Computed values

compound; space group; theory; remark; mixing enthalpy (reference states: C and Ge, both in space group Fd-3m) [meV atom⁻¹]
GeC3; P-4m2, no. 115; r2SCAN meta-GGA; doubtful: the cell and its end members may not have kept one structure; 823.6